1. V₂W₂Ru intermetallic (I4/mmm): r2SCAN meta-GGA modulus of elasticity in shear 121 GPa, E-modulus 318 GPa
2. BiMgZnInO6 (R3): r2SCAN meta-GGA modulus of elasticity in shear 62 GPa, E-modulus 164 GPa
3. Sc₂Ti₁₃Re₄Os₂B₁₈ (Cmmm): DFT (PBEsol) modulus of elasticity in shear 189 GPa, E-modulus 455 GPa
4. Sc6Ni3Bi4 (P-4m2): r2SCAN+rVV10 modulus of elasticity in shear 52 GPa, E-modulus 130 GPa
5. titanium tungsten carbide Ti₃WC (Pm3̄m): r2SCAN meta-GGA modulus of elasticity in shear 94.9 GPa, E-modulus 245 GPa
6. ZnS (Pbam): r2SCAN meta-GGA modulus of elasticity in shear 33 GPa, E-modulus 87 GPa; vs observed: ZnS (sphalerite, F-43m): shear modulus 31.5 GPa (298 K); ZnS (zinc blende, F-43m): Young's modulus 74.5 GPa
7. dysprosium nickel silicide DyNi₄Si (Cmmm): r2SCAN meta-GGA modulus of elasticity in shear 80 GPa, E-modulus 207 GPa
8. titanium tungsten carbide TiW₂C (P4/nmm): DFT (PBEsol) modulus of elasticity in shear 127 GPa, E-modulus 331 GPa
9. titanium tantalum nitride Ti₃TaN (Pm3̄m): r2SCAN meta-GGA modulus of elasticity in shear 97 GPa, E-modulus 248 GPa
10. beta-molybdenum diboride: r2SCAN meta-GGA modulus of elasticity in shear 237 GPa, E-modulus 567 GPa; vs observed: MoB2 (phase not stated): Young's modulus 569 GPa
11. ZrNi3Be2 (Cmmm): DFT-LDA modulus of elasticity in shear 78 GPa, E-modulus 206 GPa
12. RuPtBe2 (Fm-3m): r2SCAN meta-GGA modulus of elasticity in shear 115 GPa, E-modulus 298 GPa